Simulation summary

## Mg<sub>2</sub>ZrSe<sub>4</sub> (magnesium zirconium selenide) (space group Cmmm)
r²SCAN+rVV10 results
remark: the crystal is unstable
energy to give off solid Se: 0.99 eV per Se atom

## LaAuSe (lanthanum gold selenide) (space group Pnma)
r²SCAN+rVV10 results
remark: the crystal is unstable
energy to give off solid Se: 1.49 eV per Se atom

## ScSiSe (space group P-3m1)
r²SCAN+rVV10 results
remark: the crystal is unstable
energy to give off solid Se: 1.36 eV per Se atom

## AlGeSe (space group P2/m)
r²SCAN+rVV10 results
remark: the crystal is unstable
energy to give off solid Se: 1.66 eV per Se atom

## MgAl<sub>2</sub>Se<sub>4</sub> (magnesium aluminum selenide) (space group Fd-3m)
r²SCAN results
remark: the crystal is unstable
energy to give off solid Se: 1.62 eV per Se atom

## Ba13Se9S3 (space group R3)
r²SCANh results
remark: the crystal is unstable
energy to give off solid Se: 4.83 eV per Se atom

## NaInSe<sub>2</sub> (sodium indium selenide) (space group R-3m)
r²SCAN+rVV10 results
energy to give off solid Se: 1.29 eV per Se atom

## NaIn<sub>3</sub>Al<sub>4</sub>Se<sub>8</sub> (sodium indium aluminum selenide) (space group P1)
r²SCAN+rVV10 results
remark: the crystal is unstable
energy to give off solid Se: 1.56 eV per Se atom